Simulation summary

We ran optB88-vdW//rev-vdW-DF2 on the reaction RuO(dmbd)* → RuO* + dmbd* on Ru(0001) (dmbd: 2,3-dimethylbutadiene) (remark: the same calculation in rev-vdW-DF2 missed its lab check; the barrier may be too low, as DFT didn't follow the whole path; DFT didn't follow the whole path; an earlier saddle may be higher) and found that its activation energy (Ea) relative to the adsorbed reactant state is 0.98 eV.

When the reaction Cl* + H* → HCl(g) (recombinative desorption) at neighbouring atoms of two dimers in one row (Ge-Cl and Ge-H) on otherwise H-covered Ge (001)-2×1 surface with −3.0% in-plane lattice strain (lateral cell area of 2.41 nm²) is calculated with transition-state theory on RPBE//r2SCAN+rVV10 (remark: r2SCAN+rVV10 missed its lab check on barriers; a lower path may exist; the products lie above the transition state; the saddle may be that of another motion), the log k (base 10, s⁻¹), 300 °C is 0.0, the log k (base 10, s⁻¹), 400 °C is 2.2 and the log k (base 10, s⁻¹), 500 °C is 3.8.

When the gas-phase reaction [Y(NHMe)3]2 → 2 Y(NHMe)3 is calculated with CCSD(T)//PBE0-D3(BJ) (remark: not checked against measurements), the ΔH_298K of dissociation is 259.9 kJ/mol.

We ran PBEsol on Ru(Ta) in θ-NTa (remark: not checked against measurements) and found that its Ω_rel is -0.6 Å3, its slope of the defect formation energy versus biaxial strain in the (001) plane (tensile positive) is -47 meV/%, its dE_f/dε for uniaxial stress ∥ [100] (ε > 0 in tension, min. over orientations) is -40 meV/% and its highest slope of formation energy vs. tensile strain among defect orientations, uniaxial stress along [100] is 31 meV/%.